According to LAK on r²SCAN geometries, an O atom (bonded to 4 Zn; 3.26 Å from the defect) at an O vacancy (charge +2; the missing O was bonded to 1 In and 3 Zn; nearest metals Zn at 2.3 Å, In at 2.4 Å, Zn at 2.8 Å, Zn at 2.9 Å and Zn at 3.0 Å) in amorphous indium-zinc oxide (1:2 In:Zn) (remark: such values missed their lab check; a learned potential made the glass) has an oxygen-17 quadrupolar coupling C_Q of 2.80 MHz.
According to r²SCAN on HSE06 geometries, the Si_In–V_P complex in InP (charge +1, spin 1/2, about Cs symmetry, nucleus: Si with 3 P at 2.28 Å, part of the defect and with the most spin) has an atomic spin population (Voronoi partitioning) of 0.515 electrons.
At the DFT-r2SCAN level, an In atom (bonded to 5 O; 3.80 Å from the defect) at interstitial H (charge -1; as H on metal; nearest metals In at 1.8 Å, Zn at 2.5 Å, Ga at 2.9 Å, In at 3.1 Å and Ga at 3.1 Å) in a-InGaZnO4 obtained at a quenching rate of 3 K ps⁻¹ (remark: not checked against measurements; a learned potential made the glass; usually not the lowest form at this charge; includes a lasting rearrangement of the glass; without the cell's charged background, about 0.2 eV higher per unit of positive charge; with the core hole its sign may differ) shows an initial-state indium 1s core-electron binding energy minus its mean value in the film without defects of 0.43 eV and an initial-state In 1s core-level shift (CLS) from the same atom's binding energy in the pristine structure of -0.27 eV.
According to DFT-PBEsol, a lone Sb ad-atom directly on InAs(110), with no layer in between (remark: the same calculation in r2SCAN+rVV10 missed its lab check on barriers) has a ΔE_hop, easy direction of 0.250 eV and an adatom migration barrier for hopping in the second most favourable direction of 0.941 eV.